Task: estimate the ωB97M-V/SMD//B3LYP-D4 with no outer waters result for [Ga(C6H4NO2)(H2O)4]²⁺(aq) (octahedral, singlet, ligand bound by 1 carboxyl O and 1 ring N; ligand, in any protonation state: picolinate).
Answer: HOMO energy -10.380 eV, LUMO energy (may be a diffuse state) -0.232 eV, continuum solvation energy -976.9 kJ/mol and dipole moment (about the center of mass) 21.26 D

Q: What does ωB97M-V/SMD//B3LYP-D4 with no outer waters give for aqueous [NiCl3(H2O)3]⁻ (octahedral, triplet)?
A: The HOMO energy is -9.232 eV, the LUMO energy (may be a diffuse state) is 0.690 eV, the continuum solvation energy is -263.3 kJ/mol and the dipole moment (about the center of mass) is 9.23 D.

Task: estimate the ωB97M-V/SMD//B3LYP-D4 with no outer waters result for the neutral complex [Al(OH)3(H2O)2] in water (trigonal-bipyramidal geometry, singlet state).
Answer: HOMO energy -10.375 eV, LUMO energy (may be a diffuse state) 0.521 eV, continuum solvation energy -147.7 kJ/mol and dipole moment 3.10 D

Q: What does ωB97M-V/SMD//B3LYP-D4 with no outer waters give for C4H5O6⁻(aq) (singlet, protonated at alcohol O ×2 and carboxyl O; ligand, in any protonation state: L-tartrate)?
A: The HOMO energy is -9.735 eV, the LUMO energy (may be a diffuse state) is 0.898 eV, the continuum solvation energy is -291.6 kJ/mol and the dipole moment (about the center of mass) is 10.63 D.

Task: estimate the ωB97M-V/SMD//B3LYP-D4 with no outer waters result for the monoanion [VCl6]⁻ in water solution (singlet state, octahedral geometry).
Answer: HOMO energy -10.166 eV, LUMO energy (may be a diffuse state) -3.070 eV, continuum solvation energy -164.5 kJ/mol and dipole moment (about the center of mass) 0.01 D

Task: estimate the ωB97M-V/SMD//B3LYP-D4 with no outer waters result for the monoanion [CoF4(H2O)2]⁻ in water solution (singlet state, octahedral geometry).
Answer: HOMO energy -10.894 eV, LUMO energy (may be a diffuse state) 0.392 eV, continuum solvation energy -364.1 kJ/mol and dipole moment (about the center of mass) 9.71 D

Q: What does ωB97M-V/SMD//B3LYP-D4 with no outer waters give for the neutral complex [Ta(C7H3NO4)(OH)3(H2O)] in water (pentagonal bipyramidal, singlet, ligand bound by 2 carboxyl O and 1 ring N; ligand, in any protonation state: dipicolinate)?
A: The HOMO energy is -10.377 eV, the LUMO energy (may be a diffuse state) is -0.380 eV, the continuum solvation energy is -137.4 kJ/mol and the dipole moment is 5.33 D.

Q: What does ωB97M-V/SMD//B3LYP-D4 with no outer waters give for [Hg(C2H7NO)(H2O)3]²⁺(aq) (roughly trigonal bipyramidal, singlet, ligand bound by 1 alcohol OH and 1 amine N, protonated at coordinated alcohol O; ligand, in any protonation state: ethanolamine)?
A: The HOMO energy is -10.865 eV, the LUMO energy (may be a diffuse state) is -0.336 eV, the continuum solvation energy is -889.9 kJ/mol and the dipole moment (about the center of mass) is 4.73 D.

Task: estimate the ωB97M-V/SMD//B3LYP-D4 with no outer waters result for the monoanion [Cu(C3H2O4)(H2O)2]⁻ in water solution (T-shaped, singlet, ligand bound by 1 carboxyl O; ligand, in any protonation state: malonate).
Answer: HOMO energy -8.464 eV, LUMO energy (may be a diffuse state) 0.632 eV, continuum solvation energy -389.3 kJ/mol and dipole moment (about the center of mass) 21.09 D

Task: estimate the ωB97M-V/SMD//B3LYP-D4 with no outer waters result for aqueous [Ru(H2P2O7)(H2O)5]⁺ (octahedral, doublet, ligand bound by 1 phosphoryl O, protonated at phosphoryl O ×2; ligand, in any protonation state: pyrophosphate).
Answer: HOMO energy -10.000 eV, LUMO energy (may be a diffuse state) -1.303 eV, continuum solvation energy -504.7 kJ/mol and dipole moment (about the center of mass) 24.60 D

Task: estimate the ωB97M-V/SMD//B3LYP-D4 with no outer waters result for [In(C9H6NO)(H2O)4]²⁺(aq) (octahedral, singlet, ligand bound by 1 phenolic O and 1 ring N; ligand, in any protonation state: 8-hydroxyquinolinate) (remark: a structure keeps a stray imaginary mode).
Answer: HOMO energy -8.131 eV, LUMO energy (may be a diffuse state) -0.160 eV, continuum solvation energy -908.4 kJ/mol and dipole moment (about the center of mass) 20.92 D

Task: estimate the ωB97M-V/SMD//B3LYP-D4 with no outer waters result for aqueous [Ce(C2H3O2)(H2O)7]²⁺ (tricapped trigonal prismatic, doublet, ligand bound by 2 carboxyl O; ligand, in any protonation state: acetate).
Answer: HOMO energy -9.016 eV, LUMO energy (may be a diffuse state) 0.239 eV, continuum solvation energy -938.1 kJ/mol and dipole moment (about the center of mass) 15.47 D

Q: What does ωB97M-V/SMD//B3LYP-D4 with no outer waters give for aqueous [ReO3F(OH)]⁻ (distorted trigonal bipyramidal, singlet)?
A: The HOMO energy is -10.888 eV, the LUMO energy (may be a diffuse state) is -0.140 eV, the continuum solvation energy is -245.5 kJ/mol and the dipole moment (about the center of mass) is 1.77 D.

Task: estimate the ωB97M-V/SMD//B3LYP-D4 with no outer waters result for the aqueous species Cu(C6H4O2)2²⁻ (square planar, doublet, ligand bound by 4 phenolic O; ligand, in any protonation state: catecholate).
Answer: HOMO energy -6.876 eV, LUMO energy (may be a diffuse state) 0.872 eV, continuum solvation energy -710.8 kJ/mol and dipole moment (about the center of mass) 0.02 D

Q: What does ωB97M-V/SMD//B3LYP-D4 with no outer waters give for the aqueous species RuF5(H2O)²⁻ (octahedral coordination, spin doublet)?
A: The HOMO energy is -7.841 eV, the LUMO energy (may be a diffuse state) is 0.783 eV, the continuum solvation energy is -957.2 kJ/mol and the dipole moment (about the center of mass) is 10.41 D.

Task: estimate the ωB97M-V/SMD//B3LYP-D4 with no outer waters result for the neutral complex [Si(C2H4NO2)(OH)3] in water (trigonal bipyramidal, singlet, ligand bound by 1 amine N and 1 carboxyl O; ligand, in any protonation state: glycinate).
Answer: HOMO energy -10.683 eV, LUMO energy (may be a diffuse state) 0.687 eV, continuum solvation energy -95.1 kJ/mol and dipole moment 6.44 D

Q: What does ωB97M-V/SMD//B3LYP-D4 with no outer waters give for the monoanion [Ta(C2H3O2)(OH)5]⁻ in water solution (octahedral, singlet, ligand bound by 1 carboxyl O; ligand, in any protonation state: acetate)?
A: The HOMO energy is -10.180 eV, the LUMO energy (may be a diffuse state) is 0.841 eV, the continuum solvation energy is -284.8 kJ/mol and the dipole moment (about the center of mass) is 7.38 D.

Q: What does ωB97M-V/SMD//B3LYP-D4 with no outer waters give for the neutral complex [RuF4(H2O)2] in water (spin-1 octahedral complex)?
A: The HOMO energy is -10.482 eV, the LUMO energy (may be a diffuse state) is -1.726 eV, the continuum solvation energy is -181.0 kJ/mol and the dipole moment is 13.46 D.

Task: estimate the ωB97M-V/SMD//B3LYP-D4 with no outer waters result for the monoanion [Cd(HO2)3(H2O)2]⁻ in water solution (distorted trigonal bipyramidal, singlet, ligand bound by 3 O, protonated at O ×3; ligand, in any protonation state: peroxide).
Answer: HOMO energy -8.752 eV, LUMO energy (may be a diffuse state) 0.772 eV, continuum solvation energy -330.6 kJ/mol and dipole moment (about the center of mass) 8.57 D

Task: estimate the ωB97M-V/SMD//B3LYP-D4 with no outer waters result for the monocation [Cd(C6H4N3)(H2O)5]⁺ in water solution (octahedral, singlet, ligand bound by 1 ring N; ligand, in any protonation state: benzotriazole).
Answer: HOMO energy -8.557 eV, LUMO energy (may be a diffuse state) 0.382 eV, continuum solvation energy -393.0 kJ/mol and dipole moment (about the center of mass) 21.16 D

Task: estimate the ωB97M-V/SMD//B3LYP-D4 with no outer waters result for the neutral complex [WO(O2)(OH)2(H2O)2] in water (distorted pentagonal bipyramidal, singlet, ligand bound by 2 O; ligand, in any protonation state: peroxide).
Answer: HOMO energy -9.914 eV, LUMO energy (may be a diffuse state) 0.534 eV, continuum solvation energy -153.6 kJ/mol and dipole moment 12.68 D

Q: What does ωB97M-V/SMD//B3LYP-D4 with no outer waters give for the monocation [Ru(NH3)(OH)(H2O)4]⁺ in water solution (singlet state, octahedral geometry)?
A: The HOMO energy is -7.368 eV, the LUMO energy (may be a diffuse state) is 0.465 eV, the continuum solvation energy is -345.7 kJ/mol and the dipole moment (about the center of mass) is 8.66 D.

Q: What does ωB97M-V/SMD//B3LYP-D4 with no outer waters give for the aqueous species Mn(C2H4O7P2)(H2O)4²⁻ (octahedral, sextet, ligand bound by 2 phosphoryl O, protonated at alcohol O; ligand, in any protonation state: 1-hydroxyethane-1,1-diphosphonate)?
A: The HOMO energy is -8.414 eV, the LUMO energy (may be a diffuse state) is 0.648 eV, the continuum solvation energy is -1075.9 kJ/mol and the dipole moment (about the center of mass) is 29.37 D.

Task: estimate the ωB97M-V/SMD//B3LYP-D4 with no outer waters result for the aqueous species Hf(O2)(OH)4(H2O)²⁻ (distorted pentagonal bipyramidal, singlet, ligand bound by 2 O; ligand, in any protonation state: peroxide).
Answer: HOMO energy -8.332 eV, LUMO energy (may be a diffuse state) 0.897 eV, continuum solvation energy -987.4 kJ/mol and dipole moment (about the center of mass) 10.95 D

Task: estimate the ωB97M-V/SMD//B3LYP-D4 with no outer waters result for the monoanion [NbOF4(H2O)]⁻ in water solution (singlet state, distorted octahedral geometry).
Answer: HOMO energy -11.468 eV, LUMO energy (may be a diffuse state) 0.815 eV, continuum solvation energy -273.9 kJ/mol and dipole moment (about the center of mass) 7.27 D

Task: estimate the ωB97M-V/SMD//B3LYP-D4 with no outer waters result for the neutral complex [TiO(CH4N2O)(OH)2(H2O)2] in water (distorted octahedral, singlet, ligand bound by 1 carbonyl O; ligand, in any protonation state: urea).
Answer: HOMO energy -10.287 eV, LUMO energy (may be a diffuse state) 0.641 eV, continuum solvation energy -218.8 kJ/mol and dipole moment 17.24 D

Q: What does ωB97M-V/SMD//B3LYP-D4 with no outer waters give for the monoanion [ReO4]⁻ in water solution (tetrahedral, spin multiplicity 1)?
A: The HOMO energy is -10.834 eV, the LUMO energy (may be a diffuse state) is 0.705 eV, the continuum solvation energy is -248.2 kJ/mol and the dipole moment (about the center of mass) is 0.00 D.

Task: estimate the ωB97M-V/SMD//B3LYP-D4 with no outer waters result for the aqueous species WO2F2(OH)2²⁻ (singlet state, distorted octahedral geometry).
Answer: HOMO energy -9.958 eV, LUMO energy (may be a diffuse state) 1.084 eV, continuum solvation energy -892.2 kJ/mol and dipole moment (about the center of mass) 1.42 D

Q: What does ωB97M-V/SMD//B3LYP-D4 with no outer waters give for the neutral complex [Sb(H3SiO4)(OH)2(H2O)] in water (seesaw, singlet, ligand bound by 1 O, protonated at O ×3; ligand, in any protonation state: silicate)?
A: The HOMO energy is -10.066 eV, the LUMO energy (may be a diffuse state) is 0.721 eV, the continuum solvation energy is -171.5 kJ/mol and the dipole moment is 15.87 D.

Q: What does ωB97M-V/SMD//B3LYP-D4 with no outer waters give for aqueous [Ce(SO4)2(OH)(H2O)5]²⁻ (dodecahedral, doublet, ligand bound by 2 sulfuryl O; ligand, in any protonation state: sulfate)?
A: The HOMO energy is -8.205 eV, the LUMO energy (may be a diffuse state) is 0.497 eV, the continuum solvation energy is -886.0 kJ/mol and the dipole moment (about the center of mass) is 24.14 D.

Q: What does ωB97M-V/SMD//B3LYP-D4 with no outer waters give for C5H2F6O2 in aqueous solution (singlet, closed by a hydrogen bond from an acidic OH to another of its oxygens, protonated at carbonyl O; ligand, in any protonation state: hexafluoroacetylacetonate)?
A: The HOMO energy is -10.153 eV, the LUMO energy (may be a diffuse state) is -0.490 eV, the continuum solvation energy is -0.7 kJ/mol and the dipole moment is 1.08 D.

Q: What does ωB97M-V/SMD//B3LYP-D4 with no outer waters give for the monocation [Cu(C6H4N3)(H2O)4]⁺ in water solution (square pyramidal, doublet, ligand bound by 1 ring N; ligand, in any protonation state: benzotriazole)?
A: The HOMO energy is -8.672 eV, the LUMO energy (may be a diffuse state) is -0.943 eV, the continuum solvation energy is -330.1 kJ/mol and the dipole moment (about the center of mass) is 16.52 D.